crystal  space group  system  method  remark  E_surf [J/m²]
Zn₂CuBa(112̄0)  R3m  6.5 Å thick  DFT (r2SCAN)  -  0.72
FeCr₃(0001)  R3̄m  6.4 Å thick  MACE-MPA-0 (machine-learned potential)  -  3.15
NiSeS(001)  P2₁3  14.2 Å thick  r2SCAN+rVV10  doubtful: it includes the strain energy of another functional's geometry  0.55
ScInZnSe3  P21/m  (010) surface, 7.8 Å film  DFT (r2SCAN)  -  0.43